According to r2SCAN, Co₄RhTa₃ (Cmmm) has a volume per atom of 13.3 Å³ per atom.
At the r2SCAN level, PbSe₂ (Pa3̄) (biaxially strained by -1.2% in the (111) plane) shows a lowest Γ-point phonon frequency excluding acoustic modes (imaginary reported as negative) of 14.84 cm-1.
At the LDA level, Be2Br3I (P1) shows a volume per atom of 26.6 Å³ per atom.
According to BEEF-vdW, AgCsKSb (P2₁/m) has a lowest Γ-point phonon frequency excluding acoustic modes (imaginary reported as negative) of 39.73 cm-1.
According to PBEsol, GaLi₂ScSe₄ (I4̄) has an electron effective mass m* of 0.71 m₀.
According to optB86b-vdW, Ga4AlP4As (Imm2) (remark: doubtful: it includes the strain energy of another functional's geometry) has an enthalpy of formation of -0.44 eV atom⁻¹.
According to Stillinger-Weber (force field), Cd₅HgS₄Se₂ (P3m1) has a volume per atom of 25.8 Å³ per atom.
At the r2SCAN level, Sr2TaNbF14 (Pm) (+1.5% biaxial strain in the (001) plane) shows a volume per atom of 13.3 Å³ per atom.
At the sX-LDA level, ClNa₂O₆Sc (R3̄) shows a calculated minimum direct band gap of 4.029 eV.
At the LDA level, V2In (I4/mmm) shows a volume per atom of 15.1 Å³ per atom.
According to PET-MAD-S 1.6 (machine-learned potential), Cl₄I₂KNa (P1̄) has an elastic Debye temperature θ_D of 136.0 K.
According to PBEsol, KCs2F3 (I4/mmm) (remark: doubtful) has a hole conductivity effective mass (directional harmonic mean) of 5.720 m₀.
At the LDA level, Au3Cu (P4/mmm) shows a calculated energy band gap of 0.00 eV. When Au3Cu (ordered L1_2, Pm-3m) is measured, the band gap is 0 eV (metallic, no gap).
At the r2SCAN level, AsBiO₈Ta₂ (P1̄) shows a mean electronic dielectric constant ε_∞ of 4.987 and a mean long-wavelength refractive index of 2.233.
At the HSE06 level, BaGe₂Zn₂ (I4/mmm) shows a volume per atom of 21.9 Å³ per atom.
According to r2SCAN+rVV10, HfPt₂Se₄Te₂ (P3̄m1) has a lowest Γ-point phonon frequency excluding acoustic modes (imaginary reported as negative) of 19.76 cm-1.
At the rVV10 level, ISbTe (P3m1) (remark: doubtful) shows a lattice thermal conductivity κ_L along c at room temperature of 0.924 W/(m·K).
At the MACE-MPA-0 (machine-learned potential) level, CdNa₂S₂Se₂Sn (C2) shows a volume per atom of 29.5 Å³ per atom.
At the PBEsol level, HfV3Ga2C2 (P3m1) shows a calculated energy band gap of 0.00 eV.
At the r2SCAN level, Al₅Cu₄Pt (P4/mmm) (at the lattice parameters of Ir₄PtAl₅) shows a nearest-neighbor distance averaged over all atoms of 2.598 Å and an avg. NN distance at the Cu site (14 neighbors) of 2.770 Å.
According to LDA, LiCo6P4 (P-6m2) has a volume per atom of 10.6 Å³ per atom.
According to r2SCAN, AlHgScZn (F4̄3m) (at the lattice parameters of ScAgZnAl) has a density of states within about 0.2 eV of the Fermi energy of 0.262 states/eV per atom and a Fermi velocity averaged over the Fermi surface of 5.036 10⁵ m/s.
According to GAM, BrCaO₆Tl (P312) (at the lattice parameters of CaTlO₆I) (remark: without LO-TO splitting) has a highest-frequency Γ mode without LO–TO splitting of 580 cm-1.
According to SevenNet-l3i5 (machine-learned potential), BiLaO₆Sr₂ (R3̄) has a bulk modulus B of 96 GPa.
According to PBEsol, half-Heusler PdSnZr has a Poisson's ratio ν_H in the Hill approximation of 0.299, a longitudinal sound velocity v_l (polycrystalline) of 5.074 km s⁻¹, a transverse elastic wave velocity in the polycrystal of 2.719 km s⁻¹ and an elastic Debye temperature θ_D of 328.1 K.
According to rSCAN, MgSnTe₂ (R3̄m) (under 2 GPa) has a density of states within about 0.2 eV of the Fermi energy of 0.022 states/eV per atom.
At the PBEsol level, Ga₅InP₅Sb (P3m1) (biaxially strained by +2.4% in the (0001) plane) shows a strain energy E_s of 12.54 meV atom⁻¹ and an avg. in-plane stress (+ = tension) of 3.607 GPa.
At the r2SCAN level, A15 AuV₃ (Pm3̄n) (biaxially strained by +0.8% in the (110) plane) shows a calculated energy band gap of 0.00 eV. Measurements on unstrained AuV3 (A15, Pm-3n) find a band gap of 0 eV (a metal, no gap).
At the r2SCAN level, Al₂SSe₂ (Cm) shows an electron effective mass m* of 0.40 m₀.
At the HSE06+D3(BJ) level, Ga₂In₂SSe₂Te (Cm) shows a volume per atom of 26.4 Å³ per atom.
According to r2SCAN, Ga₂O₇Si₂ (C2/m) has a volume per atom of 10.4 Å³ per atom.
According to MACE-MPA-0 (machine-learned potential), LaPRh (I4₁md) (uniaxial [110] strain of -0.8%) has a strain energy E_s of 0.384 meV atom⁻¹ and a uniaxial stress (tension positive) of -0.752 GPa.